Calculated properties

Formula  System  Functional  Remark  Result
hydroxylated α-cristobalite SiO2(101) with 4.9 single silanols per nm²  etch step (*O)3Si(OH) + HF(g) + HF(g) → (*O)2SiF(OH) + *OH + HF(g) (HF breaking the Si-O back bond, with a second HF as the proton's relay), surface area of 1.63 nm² per cell  transition-state theory on ωB97M-V//r2SCAN+rVV10  r2SCAN+rVV10 missed its lab check on barriers  log10 of the rate constant of crossing the barrier in s⁻¹ (from the adsorbed state, 25 °C) -11.6; log10 of the rate constant of crossing the barrier in s⁻¹ (from the adsorbed state, 250 °C) -1.4; log10 of the rate constant of crossing the barrier in s⁻¹ (from the adsorbed state, 600 °C) 4.0
clean Si0.5Ge0.5(001)-(2×1) with ain-plane = a_Si (ε = −2.0%)  reaction SiH2Cl2(g) → SiHCl2* + H* (dissociative adsorption) at the two atoms of one dimer (bare Si and bare Si), A = 2.36 nm² per surface cell  transition-state theory on HSE06-D3(BJ)//r2SCAN+rVV10  r2SCAN+rVV10 missed its lab check on barriers; one random arrangement of the alloy  log10 of the rate constant of crossing the barrier in s⁻¹ (from the adsorbed state, 800 °C) 10.5; log10 of the rate constant of crossing the barrier in s⁻¹ (from the adsorbed state, 1000 °C) 10.7
unpassivated, adsorbate-free Si(001) surface, 2×1  reaction SbH3(g) → SbH2* + H* (dissociative adsorption) at neighbouring atoms of two dimers in one row (bare Si and bare Si), A = 2.36 nm² per surface cell  transition-state theory on HSE06-D3(BJ)//r2SCAN+rVV10  r2SCAN+rVV10 missed its lab check on barriers; a state with two lone dangling bonds may have a lower, spin-polarized form  log10 of the rate constant of crossing the barrier in s⁻¹ (from the adsorbed state, 400 °C) 11.9; log10 of the rate constant of crossing the barrier in s⁻¹ (from the adsorbed state, 600 °C) 12.0; log10 of the rate constant of crossing the barrier in s⁻¹ (from the adsorbed state, 800 °C) 12.1; log10 of the rate constant of crossing the barrier in s⁻¹ (from the adsorbed state, 1000 °C) 12.1
Ge(100)-(2×1), with one H on each dimer atom  etch step (*Ge)2(*GeH)GeH + HF(g) + H2O(g) → (*Ge)2GeHF + *GeH2 + H2O(g) (HF breaking the Ge-Ge dimer bond, with H2O as the proton's relay), 1.28 nm² cell  transition-state theory on r2SCAN+rVV10  this method missed its lab check on barriers  log10 of the rate constant of crossing the barrier in s⁻¹ (from the adsorbed state, 25 °C) -11.6; log10 of the rate constant of crossing the barrier in s⁻¹ (from the adsorbed state, 250 °C) -1.6; log10 of the rate constant of crossing the barrier in s⁻¹ (from the adsorbed state, 600 °C) 3.7
H-covered diamond(001)-2×1  reaction H* + H* → H2(g) (recombinative desorption) at the two atoms of one dimer (C-H and C-H), A = 1.01 nm² per surface cell  transition-state theory on ωB97M-V//r2SCAN+rVV10  r2SCAN+rVV10 missed its lab check on barriers; a spin crossing wasn't calculated; its electronic state is in doubt; the saddle may be that of another motion  log10 of the rate constant of crossing the barrier in s⁻¹ (700 °C) -8.9; log10 of the rate constant of crossing the barrier in s⁻¹ (900 °C) -4.7; log10 of the rate constant of crossing the barrier in s⁻¹ (1100 °C) -1.8
hydroxylated monoclinic ZrO2(-111), with 4.5 bridging OH per nm²  reaction O-H* + O-Hf(C5H5)(NMe2)2* → (O)2Hf(C5H5)(NMe2)* + HNMe2 (later ligand exchange; following O-H* + HfCp(NMe2)3 → O-Hf(C5H5)(NMe2)2* + HNMe2; the grafted Hf is bonded to two O of the surface), 1.33 nm² cell  transition-state theory on r2SCAN+rVV10  this method missed its lab check on barriers  log10 of the rate constant of crossing the barrier in s⁻¹ (100 °C) 8.3; log10 of the rate constant of crossing the barrier in s⁻¹ (200 °C) 9.1; log10 of the rate constant of crossing the barrier in s⁻¹ (300 °C) 9.6; log10 of the rate constant of crossing the barrier in s⁻¹ (400 °C) 10.0
clean ruthenium (0001) surface  reaction SiH2Cl* → SiH2* + Cl* (further dissociation; following SiH2Cl2 → SiH2Cl* + Cl*; the grafted Si is bonded to three Ru of the surface), A = 1.01 nm² per surface cell  transition-state theory on RPBE//r2SCAN+rVV10  not checked against measurements; a ligand had already left the adsorbed group, unlike in the equation; the starting fragment isn't quite the equation's  log10 of the rate constant of crossing the barrier in s⁻¹ (100 °C) 3.5; log10 of the rate constant of crossing the barrier in s⁻¹ (200 °C) 5.0; log10 of the rate constant of crossing the barrier in s⁻¹ (300 °C) 5.9; log10 of the rate constant of crossing the barrier in s⁻¹ (400 °C) 6.6
amorphous InGaZnO4 with an areal OH density of 6.9 groups/nm²  reaction O-Ti(OiPr)3* + H2O → O-Ti(OH)(OiPr)2* + iPrOH (co-reactant's ligand exchange; following O-H* + Ti(OiPr)4 → O-Ti(OiPr)3* + iPrOH; the grafted Ti is bonded to one O and one OH of the surface), A = 1.16 nm² per surface cell  transition-state theory on r2SCAN+rVV10  this method missed its lab check on barriers; one patch of a glass that a learned potential made; the products lie above the transition state  log10 of the rate constant of crossing the barrier in s⁻¹ (from the adsorbed state, 400 °C) 6.3
GaN(10-10), with one OH on each top Ga and one H on each top N  etch step *Ga + *OH + HCl(g) → *Ga-Cl + H2O(g) (HCl turning OH into H2O), 0.99 nm² cell  transition-state theory on r2SCAN+rVV10  not checked against measurements; a higher saddle may lie on the way; the products lie above the transition state; the saddle covers only a later part of the step  log10 of the rate constant of crossing the barrier in s⁻¹ (from the start of the path, 25 °C) 8.2; log10 of the rate constant of crossing the barrier in s⁻¹ (from the start of the path, 250 °C) 10.2; log10 of the rate constant of crossing the barrier in s⁻¹ (from the start of the path, 600 °C) 11.2
β-Si3N4 (0001) surface with NH2 and NH densities of 6.0 and 6.0 nm⁻², respectively  reaction N-SiH(NMe2)2* + N2H4 → N-SiH(NMe2)(NHNH2)* + HNMe2 (co-reactant's ligand exchange; following N-H* + SiH(NMe2)3 → N-SiH(NMe2)2* + HNMe2; the grafted Si is bonded to one NH of the surface), A = 1.50 nm² per surface cell  transition-state theory on ωB97M-V//r2SCAN+rVV10 with a CCSD(T) cluster correction  r2SCAN+rVV10 missed its lab check on barriers; a higher saddle may lie on the way  log10 of the rate constant of crossing the barrier in s⁻¹ (from the adsorbed state, 300 °C) -2.7; log10 of the rate constant of crossing the barrier in s⁻¹ (from the adsorbed state, 400 °C) -0.5
hydroxylated MgO(111), with 13.1 bridging OH per nm²  reaction O-H* + HfCl4 → O-HfCl3* + HCl (first ligand exchange), 0.91 nm² cell  transition-state theory on rev-vdW-DF2//r2SCAN+rVV10  r2SCAN+rVV10 missed its lab check on barriers  log10 of the rate constant of crossing the barrier in s⁻¹ (from the adsorbed state, 100 °C) 8.9; log10 of the rate constant of crossing the barrier in s⁻¹ (from the adsorbed state, 200 °C) 9.8; log10 of the rate constant of crossing the barrier in s⁻¹ (from the adsorbed state, 300 °C) 10.4; log10 of the rate constant of crossing the barrier in s⁻¹ (from the adsorbed state, 400 °C) 10.8
H/4H-SiC(0001) at a coverage of one H on every surface Si site  etch step (*C)3SiH + H2O(g) + H2O(g) → (*C)3Si(OH) + H2(g) + H2O(g) (H2O replacing H, with a second H2O as the proton's relay), simulation cell of 0.98 nm²  transition-state theory on HSE06-D3(BJ)//r2SCAN+rVV10 with a ωB97M-V cluster correction  r2SCAN+rVV10 missed its lab check on barriers; on the hexagonally stacked one of this polytype's two terraces  log10 of the rate constant of crossing the barrier in s⁻¹ (from the adsorbed state, 25 °C) -14.4; log10 of the rate constant of crossing the barrier in s⁻¹ (from the adsorbed state, 250 °C) -4.7; log10 of the rate constant of crossing the barrier in s⁻¹ (from the adsorbed state, 600 °C) 0.3
bare W(110)  reaction Cl* + SiMe3* → SiMe3Cl (ligand's removal by a reducing agent's fragment; following SiMe3Cl → SiMe3* + Cl*; the grafted Si is bonded to three W of the surface), 1.13 nm² cell  transition-state theory on r2SCAN+rVV10  not checked against measurements; a higher saddle may lie on the way; the products lie above the transition state  log10 of the rate constant of crossing the barrier in s⁻¹ (100 °C) -17.0; log10 of the rate constant of crossing the barrier in s⁻¹ (200 °C) -10.4; log10 of the rate constant of crossing the barrier in s⁻¹ (300 °C) -6.1; log10 of the rate constant of crossing the barrier in s⁻¹ (400 °C) -3.0